{"compound": "Li₂TeF₆", "space_group": "P3̄1m, No. 162", "method": "DFT-HSE06", "unit cell dimension a [Å]": 5.060, "unit cell dimension c [Å]": 4.726, "density ρ [g/cc]": 4.048, "mean distance to the closest neighbouring atom [Å]": 2.040}
{"compound": "InCuZnMgS₄", "space_group": "I4̄, No. 82", "method": "DFT-r2SCAN", "unit cell dimension a [Å]": 5.539, "unit cell dimension c [Å]": 11.03, "density ρ [g/cc]": 3.890, "mean distance to the closest neighbouring atom [Å]": 2.357, "minimum first-shell coordination distance d_min of S [Å]": 2.318, "longest S bond length in the first coordination shell [Å]": 2.480}